rev-vdW-DF2 gives HfCrCN in R3m (remark: doubtful: it includes the strain energy of another functional's geometry) a ΔEf of -0.85 eV atom⁻¹. DFT-r2SCAN predicts that HfSn₃O₈ in P4̄2m (at 4 GPa) has a volume change of -2.195 %. DFT-PBE predicts that ordered Ga₁.₅Al₀.₅O₃ in Cm (+1.5% uniaxial strain along [001]) has a unit-cell parameter a of 12.22 angstrom, a unit cell dimension b of 3.041 angstrom, a cell length c of 5.926 angstrom, a D_calc of 5.175 g/cm3, an average distance from each atom to its closest neighbor of 1.881 angstrom and a minimum first-shell distance around O of 1.857 angstrom. AM05 gives Ti₂NbCN₂ in P3m1 a near-Fermi-level density of states (DOS, window half-width ≈ 0.2 eV) of 0.389 states/eV per atom. DFT-PBEsol gives chalcopyrite MgSnAs₂ an elastic modulus C13 of 42.63 GPa, an elastic modulus C33 of 68.13 GPa, an elastic modulus C44 of 30.52 GPa, a Poisson's ratio νH in the Hill approximation of 0.316, a longitudinal sound speed in the polycrystalline material of 4.257 km s⁻¹ and a vt (polycrystal) of 2.208 km s⁻¹. DFT-r2SCAN gives a nanosheet of ordered PbS₀.₅Se₀.₅ (remark: doubtful) an E_vac − E_VBM of 4.63 eV. DFT-PBE gives Si2TeO3 in C2 a D_calc of 3.203 g/cm3, an average distance from each atom to its closest neighbor of 1.781 angstrom, a unit-cell parameter a of 8.953 angstrom, a unit cell dimension b of 4.983 angstrom, a cell length c of 6.032 angstrom and a β (conventional cell) of 116.7 deg. revPBE predicts that Cd3SnTe4 in P4/mmm (on the lattice of Pb3SnTe4) (remark: doubtful) has a near-Fermi-level density of states (DOS, window half-width ≈ 0.2 eV) of 0.288 states/eV per atom.